Sn4CdSe5, film with its surfaces parallel to the (001) planes, ~15 Å slab cut parallel to {100} of the cubic parent structure, with Te occupying the outermost Se sites by DFT (LDA) → calculated bandgap 0.00 eV
BaIrSnGe (space group P4/nmm), (100) surface, 4.2 Å film by DFT-PBEsol → γ_surf 0.83 J/m^2
Si6C (space group No. 160) by OFR2 → electronic density of states near the Fermi level (within about 0.4 eV) 0.085 states/eV per atom
KLi3Ta4O12 (space group Im-3), Ge substituting for Ta, 1 in 8 by DFT-PBEsol → total magnetic moment per cell 0.999 Bohr magnetons, max. atomic spin moment ms 0.095 Bohr magnetons
Sn3Cu2Au (space group No. 164), neutral point defect Au_i, 36-atom simulation cell, with respect to the elemental phases by r2SCAN+D3(BJ)-ATM → E_form 0.55 eV
CrInO2 (space group No. 166), point defect Tl_In, 1 of 7 replaced by DFT (LDA) (remark: doubtful: it includes the strain energy of another functional's geometry) → energy of substitution 0.63 eV
GaAl7Sb8 (space group Pmm2) by DFT-PBEsol → formation energy per atom -0.11 eV atom⁻¹
Cu5Co2 (space group No. 166), (11-20) face, thickness t = 3.7 Å by DFT-r2SCAN → E_vac − EF 4.39 eV
NbZrCN (space group No. 156) by DFT-HSE06 → electronic density of states near the Fermi level (within about 0.4 eV) 0.193 states/eV per atom
Co2SrGeN (space group No. 63) by PET-OMat-S (machine-learned potential) → G_VRH 66.04 GPa, E_Hill 166.0 GPa, Poisson's ratio (Voigt–Reuss–Hill average) 0.257, polycrystalline longitudinal elastic wave velocity vl 5.522 km s⁻¹, isotropic aggregate VS 3.159 km s⁻¹, Debye temperature ΘD from the average sound velocity 427.0 K
Rh3Ru (space group No. 194) by rev-vdW-DF2 → electronic density of states near the Fermi level (within about 0.2 eV) 1.408 states/eV per atom
zirconium monotelluride, film with its surfaces parallel to the (110) planes, ca. 10 Å thick, outermost tellurium exchanged for sulfur by DFT-PBEsol → E_vac − EF 3.61 eV
InCuAu (space group No. 139), (001) face, thickness t = 6.8 Å by DFT-r2SCAN → γ_surf 0.78 J/m^2
Ag8Pt (space group No. 139) by EAM (force field) (remark: without LO-TO splitting) → highest optical phonon frequency at Γ 164 1/cm
ordered Mg0.5Cd1.5SnO4 (space group No. 6), neutral point defect Cd_Mg, 56-atom simulation cell, with respect to the elemental phases by DFT-PBEsol → E_form 3.11 eV
Ti4Nb4Zn (space group I4/mmm), (100) surface, 9.4 Å film by DFT-HSE06 → electronic density of states near the Fermi level (within about 0.2 eV) 0.826 states/eV per atom
IrIn2 (space group I4/mcm), (101) surface, 12.8 Å film by DFT-PBEsol → γ_surf 1.05 J/m^2
Ni2ScP2 (space group No. 164), neutral point defect V_Ni, 30-atom host supercell by PBEsol+DMFT → maximum dynamically screened moment of a d shell in the paramagnetic state 0.088 Bohr magnetons, max. d-shell μ_inst 1.032 Bohr magnetons
Co3Al2B2 (space group Cmmm), (100) surface, 7.3 Å film by BEEF-vdW → net spin moment 0.11 μB/atom
MgZrCo (space group Cmcm), (001) surface, 11.9 Å film by DFT-HSE06 → calculated bandgap 0.00 eV
GaCuLaCa (space group No. 216) by PET-MAD-S 1.6 (machine-learned potential) → incompressibility 47 GPa
Fe2AlSi (space group P4/mmm), (110) surface, 3.9 Å film by DFT (LDA) → net spin moment 0.84 μB/atom
Pt4Y3Ge4 (space group No. 12), neutral point defect V_Ge (3-fold site), 33-atom host supercell by DFT-r2SCAN → average outward breathing displacement of the defect's nearest neighbours 0.021 Å, greatest distance moved by any host atom 0.123 Å
CrSrF5 (space group No. 15) by r2SCAN+rVV10 → max. atomic spin moment ms 2.515 Bohr magnetons
ordered LaSe0.5S0.5Te2 (space group No. 38), 2D sheet, 1 layer thick by r2SCAN+D3(BJ) → average nearest-neighbor distance 2.996 Å, thickness excluding van der Waals radii 8.966 Å, lattice parameter a 4.298 Å
InCu2Ag2 (space group No. 166), (11-20) face, thickness t = 10.1 Å by DFT-PBEsol → electronic density of states near the Fermi level (within about 0.2 eV) 0.366 states/eV per atom
Ni7Nb6, film with its surfaces parallel to the (10-11) planes, ca. 8 Å thick, outermost niobium exchanged for tantalum by BEEF-vdW → E_vac − EF 4.43 eV
Gd2ZrO5 (space group Cmcm), (001) surface, 16.3 Å film by DFT-r2SCAN → ionization potential 4.09 eV
ordered In0.6Al0.2Ga0.2P0.4As0.6 (space group No. 6) by DFT-r2SCAN → hole effective mass (harmonic mean over directions) 0.152 m_e, formation energy referenced to the R3m phases of In3Ga2P2As3 and In3Al2P2As3 0.772 meV per atom
orthorhombic magnesium metasilicate perovskite, point defect Pt_Mg, 1 of 8 replaced by DFT-HSE06 → calculated largest eigenvalue gap in the neighborhood of the Fermi level 2.914 eV, calculated electronic gap between occupied and empty levels 2.914 eV, total magnetic moment per cell 2 Bohr magnetons, max. atomic spin moment ms 1.286 Bohr magnetons; vs observed: undoped MgSiO3 (enstatite, Pbca): band gap 8.8 eV (300 K, normal-incidence specular reflectance)
LaMg4Ca3 (space group No. 123), neutral point defect Ca_i, 32-atom simulation cell, with respect to the elemental phases by DFT (LDA) (remark: doubtful: it includes the strain energy of another functional's geometry) → E_form 1.40 eV
PtSc6Te2 (space group No. 157), neutral point defect Pt_Sc (11-fold site), 27-atom simulation cell, with respect to the elemental phases by DFT-HSE06 (remark: doubtful: it includes the strain energy of another functional's geometry) → E_form -0.52 eV